α-cristobalite SiO2(101) with 4.9 single silanols per nm², reaction O-Ta(NMe2)4* + H2O2 → O-Ta(NMe2)3(OOH)* + HNMe2 (co-reactant's ligand exchange; following O-H* + Ta(NMe2)5 → O-Ta(NMe2)4* + HNMe2; the grafted Ta is bonded to one O of the surface), 1.63 nm² cell by HSE06-D3(BJ)//r2SCAN+rVV10 => lowest unoccupied level of the slab (after the step, with any gaseous product gone, relative to vacuum) -1.49 eV